DFT results

the gas-phase ion-pair formation e⁻ + Ga(CF3)3 → Ga(CF3)2⁻ + CF3⁺ + e⁻
functional: ωB97M-V//ωB97X-D3(BJ)
remark: not checked against measurements
thermochemical threshold energy at 0 K: 9.05 eV

underdense amorphous InGaZnO₄ of density 5.24 g/cm³, O atom (bonded to 1 In, 1 Ga and 1 Zn; 3.20 Å from the defect) at an O vacancy (charge 0; the missing O was bonded to 1 Ga and 2 Zn; nearest metals Zn at 1.4 Å, Zn at 1.6 Å, Ga at 1.6 Å, Zn at 3.5 Å and Ga at 3.6 Å)
functional: DFT (r2SCAN)
remark: not checked against measurements; a learned potential made the glass; with the core hole its sign may differ
initial-state O 1s binding-energy shift (relative to its element's mean in the defect-free film): -0.30 eV
initial-state O 1s binding-energy shift (relative to the same atom without the defect): -0.13 eV

dissociation of adsorbed SiHF into adsorbed SiH and F on Rh(111)
functional: r²SCAN+rVV10//rev-vdW-DF2
remark: the same calculation in rev-vdW-DF2 missed its lab check; the slab's lower magnetic state isn't used
activation barrier from the adsorbed reactant: 1.14 eV

Cu (Fm3̄m), Co diffusing by the vacancy mechanism, substituting for Cu, as a complex with a vacant Cu site
functional: optB86b-vdW on r²SCAN geometries
remark: the same calculation in r2SCAN missed its lab check on differences between solutes
activation energy of diffusion with equilibrium vacancies: 2.04 eV
activation energy of diffusion at a fixed vacancy concentration: 0.90 eV

TiN(100) (bare) vs. a-Si₃N₄ (NH₂: 4.3 nm⁻², NH: 4.3 nm⁻²), initial uptake of bis(cyclopentadienyl)ruthenium after the inhibitor aniline (100 Pa; a layer with a one-molecule gap in each cell wherever it stays), precursor partial pressure 10 Pa
functional: transition-state theory on r²SCAN+rVV10 (no better than guessing on published processes)
remark: this method missed its lab check on sticking probabilities; first steps on ideal surfaces, not a film's selectivity; one patch of a glass that a learned potential made; the slab has a lower form; this approach missed its lab check on selectivity; uptake on TiN(100) is rough
log10 of the uptake rate on TiN(100) over that on Si3N4 (250 °C): 19.1
log10 of the uptake rate on TiN(100) over that on Si3N4 (350 °C): 16.2

reaction AlH(EtCp)* → AlH* + (EtCp)* on Al-terminated RuAl(100)
functional: harmonic transition-state theory on optB88-vdW//rev-vdW-DF2
remark: the same calculation in rev-vdW-DF2 missed its lab check on barriers; DFT didn't follow the whole path
log10 of the forward rate constant in s⁻¹ (200 °C): 8.6
log10 of the forward rate constant in s⁻¹ (300 °C): 9.3
log10 of the forward rate constant in s⁻¹ (400 °C): 9.8
log10 of the backward rate constant in s⁻¹ (300 °C, per site at unit coverages): 7.8

rupture of the silicon–carbon bond of the low-k organosilicate model compound Si(OSiH₃)₃-CH₃ by the combined action of HF and H₃O⁺ in an aqueous medium, explicit solvation by 3 extra waters, 1 molar etchant in preassociated form, associative channel
functional: ωB97M-V/C-PCM//B3LYP-D4
remark: this method missed its lab check
Gibbs energy barrier at 25 °C (largest rise from the reactants or any minimum reached first): 183.7 kJ/mol
log10 of the Eyring rate per bond in s⁻¹ (25 °C, 1 mol/L of preassociated etchant): -19.4

gaseous Sc(MeCp), name: (methylcyclopentadienyl)scandium
functional: B2GP-PLYP-D3(BJ)//ωB97X-D3(BJ)
remark: the singlet is spin-contaminated, so the true gap is probably about twice this
electronic energy of the singlet relative to the triplet: 0.14 eV

an O vacancy near the interface of SiO2 on the polar faces of GaN, 4.4 Å into the amorphous SiO2 from interface 1, the Ga face, (0001), of GaN against SiO2, at a site bonded to 2 Si, Fermi level at the VBM of GaN, against O2 molecules
functional: hybrid DFT (HSE06)
remark: one site in one model; a nearby site is lower; a lower state of another sort isn't counted; not checked against measurements
formation energy (charge +1): 4.36 eV

beta-Si3N4 (P63/m), Y on Si's site, charge +1, spin 1, about Cs symmetry, nucleus: N with 2 Si at 1.78 Å, with the most spin
functional: r²SCAN on HSE06 geometries
remark: in a test radical the isotropic part was over 25% off the all-electron value
isotropic ¹⁴N hyperfine coupling a: 53.4 MHz
axial ¹⁴N hyperfine coupling b (A∥ = a + 2b): -18.0 MHz

product complex of the gas-phase ligand exchange SiH2Cl2 + Al(N(CH3)2)3 → SiHCl2N(CH3)2 + AlH(N(CH3)2)2, 2S+1 = 1
functional: r²SCAN-D4//ωB97X-D3(BJ)
remark: not checked against measurements
enthalpy at 298 K relative to the separated reactants: -85.8 kJ/mol

polar orthorhombic (Pca21) Hf₀.₅Zr₀.₅O₂, (111) epitaxial film, biaxial strain of +2%, alloy modelled by one Hf₁₆Zr₁₆O₆₄ SQS, spatially uniform switching via a tetragonal structure
functional: HSE06 on r²SCAN+rVV10 geometries
calculated band gap (at the transition state): 5.92 eV

Lu-doped wurtzite GaN with Lu on 16.7% of cation sites, film orientation (0001), biaxial strain 0%, one Ga₄₀Lu₈N₄₈ SQS, switching path: uniform, via layered hexagonal
functional: r²SCAN+rVV10
remark: not checked against measurements
switching barrier: 455.3 meV per formula unit
energy of the reversed state relative to the start, with the dopants left in place: 1.6 meV per formula unit
spontaneous polarization (half the charge switched along c): 123.2 μC/cm²

Si dangling-bond defect of the Si_2O≡Si type near the interface of HfSiO₄ on Si(001), 0.6 Å into the Si from interface 2, the lower (001) face of Si against HfSiO4, total charge 0, reaction: Si-H → bare Si + H in a nearby bond
functional: RPBE + transition-state theory with a kT/h prefactor
remark: one path at one site in one model; the products have a lower arrangement; the same calculation in HSE06 missed its lab check
log10 of the zero-point-corrected reverse rate per second (at 125 °C): 7.7
log10 of the zero-point-corrected reverse rate per second (at 400 °C): 10.1

Ce-doped m-ZrO₂ (P21/c), 6.25 cat% Ce, in-plane lattice fixed to the polar phase's (001) plane at +3% biaxial strain, most stable orientation of this phase, one Zr₃₀Ce₂O₆₄ special quasirandom structure
functional: r²SCAN+rVV10
density: 5.795 g/cm³
effective polar phonon frequency: 333 cm-1

rutile TiO2 with 2 Ga for Ti and 1 O vacancy in 8 formula units, lowest arrangement found, (110) film at -2% biaxial strain, space group Cm, the ideal rutile cell's axes a ≤ b, single domain at 0 K and fixed strain
functional: DFT (LDA)
remark: the same calculation in r2SCAN+rVV10 missed its lab check; for one orientation of the dopants; the cell is polar, so this may be a frozen ferroelectric's response; undoped rutile TiO2 comes out much too soft
mean static permittivity: 67.9
static permittivity normal to the film: 129
static permittivity along a: 84.2
static permittivity along b: 84.2
static permittivity along c: 35.4